Computed values

Compound & System & Theory & Remark & E(s = 0.14 Å) − E(s = 0) [meV per 4-atom cell] & E(s = 0.27 Å) − E(s = 0) [meV per 4-atom cell] & E(s = 0.45 Å) − E(s = 0) [meV per 4-atom cell] & E(s = 0.56 Å) − E(s = 0) [meV per 4-atom cell] & E(s = 0.66 Å) − E(s = 0) [meV per 4-atom cell] \\
\hline
monolayer SnSe (SnS type) & at +1% biaxial strain, uniform polarization reversal at fixed lattice, s is the path length over all atoms & r2SCAN+rVV10 & not checked against measurements & 18.0 & 55.2 & 81.7 & 76.6 & 72.7 \\